Q: What does HSE06 give for In-doped wurtzite AlN with In on 33.3% of cation sites (no applied stress, one SQS realization with cell contents Al32In16N48) (remark: the same calculation in r2SCAN+rVV10 missed its lab check)?
A: The ε∞ perpendicular to c is 4.81 and the ε∞ (E ∥ c) is 5.00.